First-principles data

| Compound | Symmetry | System | Method | Remark | Result |
|---|---|---|---|---|---|
| Rb2AsCl5 | I4mm, No. 107 | - | DFT-LDA | - | bulk modulus 18 GPa |
| La2InSi | Fm-3m, No. 225 | in the La2InGa lattice | DFT-LDA | - | density of states within about 0.2 eV of the Fermi level 0.890 states/eV per atom; mean Fermi velocity 4.009 10⁵ m/s |
| Hf2RhAl3 | R-3m | - | DFT (PBEsol) | without LO-TO splitting | top optical phonon 478 cm⁻¹ |
| MgGaAlSe2STe | P1, No. 1 | - | HSE06 hybrid DFT | - | density 3.919 g/cm³; mean distance to the nearest neighbour 2.391 Å; lattice constant a 5.748 Å; lattice constant b 5.972 Å; lattice constant c 6.707 Å; mean distance from Se to its 3 nearest neighbours 2.477 Å |